According to PBEsol, In2Au3Pd2Ni2 [P-1] (ordered P-1 structure with 57% unlike-atom pairs) has an average DOS within approximately ±0.4 eV of the Fermi level of 0.514 states/eV per atom and an energy relative to the ordered Cm structure of -4.034 meV atom⁻¹.
At the vdW-DF-C09 level, LaSbS [Pmmn] (on the lattice of LaAsS) (remark: doubtful) shows an average DOS within approximately ±0.4 eV of the Fermi level of 0.103 states/eV per atom.
According to SG4, CaLaIr3Rh [R-3m] (on the lattice of SrCaIr3Rh) has an average DOS within approximately ±0.4 eV of the Fermi level of 0.802 states/eV per atom.
According to r2SCAN, BaPdAgBiSb [Pma2] (at 6 GPa) has an average DOS within approximately ±0.4 eV of the Fermi level of 0.360 states/eV per atom.